DFT results

CsHO in Pnma, (110) surface, 9.2 Å film by r2SCAN+rVV10 => ionization potential 3.98 eV
GdGa2 in P6/mmm, #191 by PBEsol+SOC => density of states within about 0.2 eV of the Fermi level 0.503 states/eV per atom, largest spin moment on one atom 6.799 μB, largest orbital moment on one atom, in size 0.045 μB
Sc3Rh2Pt in P4/mmm by DFT (PBEsol) => energy of formation -1.07 eV per atom
NbRuNiAl in F-43m by SG4 => calculated band gap 0.00 eV